{"compound": "Si2N2O", "space_group": "Cmc21", "system": "Sc_Si, charge 0, spin 1/2, about C1 symmetry, nucleus: N with 2 Si at 1.66 to 1.68 Å and 1 Sc at 1.99 Å, 3.04 Å from the atom with the most spin", "method": "HSE06", "¹⁴N HFC principal value Aii (lowest in magnitude) [MHz]": 2.38, "¹⁴N A-tensor eigenvalue of intermediate magnitude [MHz]": 2.72, "largest-magnitude principal component of the nitrogen-14 hyperfine interaction [MHz]": 8.45, "core-polarization correction to the ¹⁴N Fermi-contact hyperfine coupling [MHz]": -1.88}
{"compound": "β-Si3N4", "system": "Ti_Si-Si_N pair, charge 0, spin 1/2, on the N site with 3 Si at a mean 1.73 Å, about Cs symmetry, nucleus: N with 3 Si at 1.75 to 1.85 Å and 1 Ti at 2.35 Å, 2.35 Å from the atom with the most spin", "method": "HSE06", "¹⁴N HFC principal value Aii (lowest in magnitude) [MHz]": -2.50, "¹⁴N A-tensor eigenvalue of intermediate magnitude [MHz]": -2.82, "largest-magnitude principal component of the nitrogen-14 hyperfine interaction [MHz]": -3.58, "core-polarization correction to the ¹⁴N Fermi-contact hyperfine coupling [MHz]": 0.40}
{"compound": "rutile GeO2", "space_group": "P42/mnm", "system": "N_O-N_O pair, charge +1, spin 1/2, about C1 symmetry, nucleus: N with 1 N at 1.44 Å and 2 Ge at 1.92 to 1.93 Å, part of the defect and with the most spin", "method": "HSE06", "remark": "this charge is never the stable one", "¹⁴N HFC principal value Aii (lowest in magnitude) [MHz]": 0.59, "¹⁴N A-tensor eigenvalue of intermediate magnitude [MHz]": 2.01, "largest-magnitude principal component of the nitrogen-14 hyperfine interaction [MHz]": 113, "core-polarization correction to the ¹⁴N Fermi-contact hyperfine coupling [MHz]": -37.9}
{"compound": "AlN", "system": "V_N-Ga_Al pair, charge -2, spin 1/2, about Cs symmetry, nucleus: N with 3 Al at 1.85 to 1.86 Å and 1 Ga at 2.06 Å, 4.3 Å from the atom with the most spin, mean of 2 alike", "method": "HSE06", "¹⁴N HFC principal value Aii (lowest in magnitude) [MHz]": 6.33, "¹⁴N A-tensor eigenvalue of intermediate magnitude [MHz]": 6.35, "largest-magnitude principal component of the nitrogen-14 hyperfine interaction [MHz]": 8.85, "core-polarization correction to the ¹⁴N Fermi-contact hyperfine coupling [MHz]": -0.69}
{"compound": "monoclinic ZrO2", "space_group": "P21/c", "system": "N on O's site next to Y on Zr's site, charge +3, spin 1/2, on the O site with 3 Zr at a mean 2.09 Å, about C1 symmetry, nucleus: N with 2 O at 1.34 to 1.36 Å and 2 Zr at 2.42 to 2.62 Å, part of the defect and with the most spin", "method": "HSE06", "¹⁴N HFC principal value Aii (lowest in magnitude) [MHz]": 0.38, "¹⁴N A-tensor eigenvalue of intermediate magnitude [MHz]": 1.93, "largest-magnitude principal component of the nitrogen-14 hyperfine interaction [MHz]": 122, "core-polarization correction to the ¹⁴N Fermi-contact hyperfine coupling [MHz]": -39.7}
{"compound": "hexagonal BN", "system": "V_B-Si_B pair, at the measured lattice, charge -3, spin 1/2, about C1 symmetry, nucleus: N with 2 B at 1.43 Å and 1 Si at 1.80 Å, 1.8 Å from the atom with the most spin", "method": "HSE06", "¹⁴N HFC principal value Aii (lowest in magnitude) [MHz]": 19.2, "¹⁴N A-tensor eigenvalue of intermediate magnitude [MHz]": 19.3, "largest-magnitude principal component of the nitrogen-14 hyperfine interaction [MHz]": 26.6, "core-polarization correction to the ¹⁴N Fermi-contact hyperfine coupling [MHz]": -1.79}
{"compound": "hafnon (HfSiO4)", "system": "N_O-Al_Si pair, charge +3, spin 1/2, about C1 symmetry, nucleus: N with 1 O at 1.16 Å, part of the defect and with the most spin", "method": "HSE06", "¹⁴N HFC principal value Aii (lowest in magnitude) [MHz]": -19.5, "¹⁴N A-tensor eigenvalue of intermediate magnitude [MHz]": -23.9, "largest-magnitude principal component of the nitrogen-14 hyperfine interaction [MHz]": 105, "core-polarization correction to the ¹⁴N Fermi-contact hyperfine coupling [MHz]": -42.9}
{"compound": "alpha-quartz SiO2", "space_group": "P3221", "system": "Hf on Si's site next to N on O's site, charge +1, spin 1, about C1 symmetry, nucleus: N with 1 Si at 1.81 Å and 1 Hf at 2.33 Å, part of the defect and with the most spin", "method": "HSE06", "¹⁴N HFC principal value Aii (lowest in magnitude) [MHz]": -21.7, "¹⁴N A-tensor eigenvalue of intermediate magnitude [MHz]": 44.5, "largest-magnitude principal component of the nitrogen-14 hyperfine interaction [MHz]": 45.1, "core-polarization correction to the ¹⁴N Fermi-contact hyperfine coupling [MHz]": -44.1}
{"compound": "GaN", "system": "B_Ga-As_N pair, charge +1, spin 1/2, about Cs symmetry, nucleus: N with 4 Ga at 1.93 to 1.96 Å, 3.38 Å from the atom with the most spin, mean of 2 alike", "method": "HSE06", "¹⁴N HFC principal value Aii (lowest in magnitude) [MHz]": 2.26, "¹⁴N A-tensor eigenvalue of intermediate magnitude [MHz]": 2.26, "largest-magnitude principal component of the nitrogen-14 hyperfine interaction [MHz]": 8.04, "core-polarization correction to the ¹⁴N Fermi-contact hyperfine coupling [MHz]": -1.90}
{"compound": "monoclinic HfO2", "system": "N_i-Nb_Hf pair, charge -1, spin 1/2, about C1 symmetry, nucleus: N with 1 O at 1.43 Å, 1 Nb at 2.10 Å and 2 Hf at 2.12 to 2.18 Å, part of the defect, 2.1 Å from the atom with the most spin", "method": "HSE06", "remark": "this charge is never the stable one", "¹⁴N HFC principal value Aii (lowest in magnitude) [MHz]": -0.66, "¹⁴N A-tensor eigenvalue of intermediate magnitude [MHz]": -3.30, "largest-magnitude principal component of the nitrogen-14 hyperfine interaction [MHz]": -5.68, "core-polarization correction to the ¹⁴N Fermi-contact hyperfine coupling [MHz]": 0.04}
{"compound": "4H-SiC", "system": "Si_C-N_C pair, 4H polytype, charge 0, spin 1/2, on the hexagonal site of C and the quasi-cubic site of C, about Cs symmetry, nucleus: N with 4 Si at 1.88 to 1.91 Å, part of the defect, 1.91 Å from the atom with the most spin", "method": "HSE06", "remark": "this charge is never the stable one", "¹⁴N HFC principal value Aii (lowest in magnitude) [MHz]": 86.0, "¹⁴N A-tensor eigenvalue of intermediate magnitude [MHz]": 86.5, "largest-magnitude principal component of the nitrogen-14 hyperfine interaction [MHz]": 88.7, "core-polarization correction to the ¹⁴N Fermi-contact hyperfine coupling [MHz]": 1.20}
{"compound": "alpha-Al2O3", "space_group": "R-3c", "system": "Zr_Al-N_O pair, charge +1, spin 1/2, about C1 symmetry, nucleus: N with 3 Al at 1.91 to 2.05 Å and 1 Zr at 2.18 Å, part of the defect and with the most spin", "method": "HSE06", "¹⁴N HFC principal value Aii (lowest in magnitude) [MHz]": -15.7, "¹⁴N A-tensor eigenvalue of intermediate magnitude [MHz]": -16.2, "largest-magnitude principal component of the nitrogen-14 hyperfine interaction [MHz]": 97.6, "core-polarization correction to the ¹⁴N Fermi-contact hyperfine coupling [MHz]": -37.4}
{"compound": "rutile SnO2", "system": "N_O-N_O pair, charge +2, spin 1, about C1 symmetry, nucleus: N with 1 N at 1.28 Å and 3 Sn at 2.24 to 2.41 Å, part of the defect, 1.28 Å from the atom with the most spin", "method": "HSE06", "¹⁴N HFC principal value Aii (lowest in magnitude) [MHz]": 6.40, "¹⁴N A-tensor eigenvalue of intermediate magnitude [MHz]": -9.59, "largest-magnitude principal component of the nitrogen-14 hyperfine interaction [MHz]": 34.4, "core-polarization correction to the ¹⁴N Fermi-contact hyperfine coupling [MHz]": -19.4}